First-principles data

rev-vdW-DF2 gives the reaction HCHO* → HCO* + H* on Rh(111) precovered with 3.0 PF3 per nm² (1.01 nm² cell) a C-H distance in the transition state (breaking bond) of 1.39 Å, a magnitude of the transition state's imaginary frequency (rigid slab) of 385 cm-1, a net Bader charge on the adsorbate in the transition state of -0.36 e and a zero-point correction to the forward barrier of -0.14 eV.